First-principles data

Compound	Symmetry	Case	Functional	Remark	Result	experimental value
orthorhombic La4GeTe3	No. 65	-	Eliashberg theory (on r²SCAN's linear response, with PBEsol's spin-orbit correction)	-	linear specific heat coefficient γ_el (r2SCAN, incl. any SOC correction) 10.36 mJ/(mol K²); anisotropic Eliashberg T_c (r2SCAN, with any spin-orbit correction) 0.0 K; electron-phonon coupling strength 0.26; isotropic Migdal–Eliashberg critical temperature 0.0 K; electron–phonon coupling constant times mean square phonon energy (r2SCAN, including any spin–orbit correction) 45 meV²; r2SCAN logarithmically averaged phonon energy ħω_log, with the spin-orbit coupling correction if any 11.9 meV	-
Nb4InC2	Cmcm	-	r²SCAN with the coupling to phonons	-	linear specific heat coefficient γ_el (r2SCAN, incl. any SOC correction) 11.92 mJ/(mol K²)	-
MgTi4N5	Immm	-	r²SCAN with the coupling to phonons	-	linear specific heat coefficient γ_el (r2SCAN, incl. any SOC correction) 11.91 mJ/(mol K²)	-
cubic TiHf3C4	No. 221	-	Eliashberg theory (on r²SCAN's linear response, with PBEsol's spin-orbit correction)	-	linear specific heat coefficient γ_el (r2SCAN, incl. any SOC correction) 3.03 mJ/(mol K²); anisotropic Eliashberg T_c (r2SCAN, with any spin-orbit correction) 0.0 K; electron-phonon coupling strength 0.23; superconducting critical temperature T_c (isotropic Migdal–Eliashberg, r2SCAN, with any spin–orbit coupling correction) 0.0 K; electron–phonon coupling constant times mean square phonon energy (r2SCAN, including any spin–orbit correction) 527 meV²; logarithmically averaged phonon energy ħω_log 36.0 meV	-
Ti3C2As	P63/mmc	-	r²SCAN with the coupling to phonons	-	linear specific heat coefficient γ_el (r2SCAN, incl. any SOC correction) 17.49 mJ/(mol K²)	-
A15 Zr3Au	Pm-3n	-	Eliashberg theory (on r²SCAN's linear response, with PBEsol's spin-orbit correction)	-	linear specific heat coefficient γ_el (r2SCAN, incl. any SOC correction) 13.84 mJ/(mol K²); anisotropic Eliashberg T_c (r2SCAN, with any spin-orbit correction) 2.8 K; electron-phonon coupling strength 0.62; isotropic Migdal–Eliashberg critical temperature 2.7 K; relative spread of the superconducting gap over the Fermi surface (r2SCAN, with any SOC correction) 33 %; r2SCAN London penetration depth λ_L in the clean limit, including any SOC correction 71 nm	superconducting temperature 0.92 K
hexagonal Pd3Mg2Sc3	No. 193	-	r²SCAN with the coupling to phonons	-	linear specific heat coefficient γ_el (r2SCAN, incl. any SOC correction) 30.22 mJ/(mol K²)	-
D022 Ga3Nb	-	-	r²SCAN with the coupling to phonons	-	linear specific heat coefficient γ_el (r2SCAN, incl. any SOC correction) 1.69 mJ/(mol K²)	-
Ti3NbC4	R-3m	-	r²SCAN with the coupling to phonons	-	linear specific heat coefficient γ_el (r2SCAN, incl. any SOC correction) 6.63 mJ/(mol K²)	-
orthorhombic AlY2Ge3	No. 62	-	r²SCAN with the coupling to phonons	-	linear specific heat coefficient γ_el (r2SCAN, incl. any SOC correction) 7.64 mJ/(mol K²)	-
Tl12As	Im-3	-	Eliashberg theory (on r²SCAN's linear response, with PBEsol's spin-orbit correction)	-	linear specific heat coefficient γ_el (r2SCAN, incl. any SOC correction) 57.75 mJ/(mol K²); anisotropic Eliashberg T_c (r2SCAN, with any spin-orbit correction) 7.3 K; electron-phonon coupling strength 2.62; superconducting critical temperature T_c (isotropic Migdal–Eliashberg, r2SCAN, with any spin–orbit coupling correction) 7.2 K; relative spread of the superconducting gap over the Fermi surface (r2SCAN, with any SOC correction) 20 %; r2SCAN London penetration depth λ_L in the clean limit, including any SOC correction 118 nm	-
monoclinic Pd5Ba7	No. 12	-	r²SCAN with the coupling to phonons	-	linear specific heat coefficient γ_el (r2SCAN, incl. any SOC correction) 16.98 mJ/(mol K²)	-
ScTaRu2	Fm-3m	-	Eliashberg theory (on r²SCAN's linear response, with PBEsol's spin-orbit correction)	-	linear specific heat coefficient γ_el (r2SCAN, incl. any SOC correction) 0.90 mJ/(mol K²); anisotropic Eliashberg T_c (r2SCAN, with any spin-orbit correction) 0.0 K; electron-phonon coupling strength 0.05; isotropic Migdal–Eliashberg critical temperature 0.0 K; electron–phonon coupling constant times mean square phonon energy (r2SCAN, including any spin–orbit correction) 30 meV²; r2SCAN logarithmically averaged phonon energy ħω_log, with the spin-orbit coupling correction if any 20.9 meV	-
rhombohedral Sc2N	No. 166	-	r²SCAN with the coupling to phonons	-	linear specific heat coefficient γ_el (r2SCAN, incl. any SOC correction) 7.32 mJ/(mol K²)	-
Pd3Zn4	Immm	-	r²SCAN with the coupling to phonons	-	linear specific heat coefficient γ_el (r2SCAN, incl. any SOC correction) 5.10 mJ/(mol K²)	-
tetragonal Rh3LaP	No. 99	spin-orbit: if heavy	r²SCAN with the coupling to phonons	-	linear specific heat coefficient γ_el (r2SCAN, incl. any SOC correction) 9.13 mJ/(mol K²)	-
Ta3B2	P4/mbm	-	Eliashberg theory (on r²SCAN's linear response, with PBEsol's spin-orbit correction)	-	linear specific heat coefficient γ_el (r2SCAN, incl. any SOC correction) 3.66 mJ/(mol K²); anisotropic Eliashberg T_c (r2SCAN, with any spin-orbit correction) 0.0 K; electron-phonon coupling strength 0.20; isotropic Migdal–Eliashberg critical temperature 0.0 K; electron–phonon coupling constant times mean square phonon energy (r2SCAN, including any spin–orbit correction) 276 meV²; r2SCAN logarithmically averaged phonon energy ħω_log, with the spin-orbit coupling correction if any 26.6 meV	-
Ru2GeP	P21/m	spin-orbit: if heavy	r²SCAN with the coupling to phonons	-	linear specific heat coefficient γ_el (r2SCAN, incl. any SOC correction) 2.69 mJ/(mol K²)	-
Cr3Si-type trimolybdenum silicide	-	-	r²SCAN with the coupling to phonons	-	linear specific heat coefficient γ_el (r2SCAN, incl. any SOC correction) 5.89 mJ/(mol K²)	-
Y6Ga2N	Fm-3m	-	r²SCAN with the coupling to phonons	-	linear specific heat coefficient γ_el (r2SCAN, incl. any SOC correction) 18.72 mJ/(mol K²)	-
monoclinic Al4Te2Se3	No. 12	-	Eliashberg theory (on r²SCAN's linear response, with PBEsol's spin-orbit correction)	-	linear specific heat coefficient γ_el (r2SCAN, incl. any SOC correction) 7.39 mJ/(mol K²); anisotropic Eliashberg T_c (r2SCAN, with any spin-orbit correction) 0.8 K; electron-phonon coupling strength 0.49; isotropic Migdal–Eliashberg critical temperature 0.8 K; r2SCAN London penetration depth λ_L in the clean limit, including any SOC correction 65 nm; coherence length ξ of the defect-free superconductor from r2SCAN, with any correction for spin-orbit interaction 848 nm	-
rhombohedral Ti8C2N3	No. 166	spin-orbit: if heavy	r²SCAN with the coupling to phonons	-	linear specific heat coefficient γ_el (r2SCAN, incl. any SOC correction) 19.34 mJ/(mol K²)	-
monoclinic Cd2Zr4O	No. 12	-	r²SCAN with the coupling to phonons	-	linear specific heat coefficient γ_el (r2SCAN, incl. any SOC correction) 20.32 mJ/(mol K²)	-
tetragonal Cu2TlTe2	No. 139	-	Eliashberg theory (on r²SCAN's linear response, with PBEsol's spin-orbit correction)	-	linear specific heat coefficient γ_el (r2SCAN, incl. any SOC correction) 5.33 mJ/(mol K²); anisotropic Eliashberg T_c (r2SCAN, with any spin-orbit correction) 0.0 K; electron-phonon coupling strength 0.339; superconducting critical temperature T_c (isotropic Migdal–Eliashberg, r2SCAN, with any spin–orbit coupling correction) 0.0 K; electron–phonon coupling constant times mean square phonon energy (r2SCAN, including any spin–orbit correction) 29 meV²; logarithmically averaged phonon energy ħω_log 5.9 meV	-
orthorhombic ZnRhHf	No. 63	-	Eliashberg theory (on r²SCAN's linear response, with PBEsol's spin-orbit correction)	-	linear specific heat coefficient γ_el (r2SCAN, incl. any SOC correction) 3.87 mJ/(mol K²); anisotropic Eliashberg T_c (r2SCAN, with any spin-orbit correction) 0.0 K; r2SCAN e-ph coupling parameter λ (incl. SOC correction, if any) 0.33; superconducting critical temperature T_c (isotropic Migdal–Eliashberg, r2SCAN, with any spin–orbit coupling correction) 0.0 K; twice the first moment of the Eliashberg function α²F(ω) 84.4 meV²; r2SCAN logarithmically averaged phonon energy ħω_log, with the spin-orbit coupling correction if any 14.3 meV	-
monoclinic InNi2Ge	No. 11	-	r²SCAN with the coupling to phonons	-	linear specific heat coefficient γ_el (r2SCAN, incl. any SOC correction) 4.90 mJ/(mol K²)	-
orthorhombic Zr4C3O	No. 65	-	r²SCAN with the coupling to phonons	-	linear specific heat coefficient γ_el (r2SCAN, incl. any SOC correction) 5.89 mJ/(mol K²)	-
Sc3PS2	Immm	-	r²SCAN with the coupling to phonons	-	linear specific heat coefficient γ_el (r2SCAN, incl. any SOC correction) 8.42 mJ/(mol K²)	-
tetragonal ZnZr2Sb3	No. 115	-	Eliashberg theory (on r²SCAN's linear response, with PBEsol's spin-orbit correction)	-	linear specific heat coefficient γ_el (r2SCAN, incl. any SOC correction) 9.37 mJ/(mol K²); anisotropic Eliashberg T_c (r2SCAN, with any spin-orbit correction) 0.8 K; electron-phonon coupling strength 0.48; isotropic Migdal–Eliashberg critical temperature 0.8 K; r2SCAN London penetration depth λ_L in the clean limit, including any SOC correction 66 nm; coherence length ξ of the defect-free superconductor from r2SCAN, with any correction for spin-orbit interaction 593 nm	-
ScHf3O	Pm-3m	-	Eliashberg theory (on r²SCAN's linear response, with PBEsol's spin-orbit correction)	-	linear specific heat coefficient γ_el (r2SCAN, incl. any SOC correction) 19.62 mJ/(mol K²); anisotropic Eliashberg T_c (r2SCAN, with any spin-orbit correction) 4.3 K; electron-phonon coupling strength 0.67; isotropic Migdal–Eliashberg critical temperature 3.6 K; relative spread of the superconducting gap over the Fermi surface (r2SCAN, with any SOC correction) 54 %; defect-free London length λ_L 69 nm	-
tetragonal Nb2BaNaO6	No. 123	-	r²SCAN with the coupling to phonons	-	linear specific heat coefficient γ_el (r2SCAN, incl. any SOC correction) 5.29 mJ/(mol K²)	-
tetragonal LaI2 (lanthanum diiodide)	No. 139	-	Eliashberg theory (on r²SCAN's linear response, with PBEsol's spin-orbit correction)	relaxed again to a c axis 6% longer than its try's	linear specific heat coefficient γ_el (r2SCAN, incl. any SOC correction) 3.17 mJ/(mol K²); anisotropic Eliashberg T_c (r2SCAN, with any spin-orbit correction) 0.0 K; r2SCAN e-ph coupling parameter λ (incl. SOC correction, if any) 0.19; superconducting critical temperature T_c (isotropic Migdal–Eliashberg, r2SCAN, with any spin–orbit coupling correction) 0.0 K	-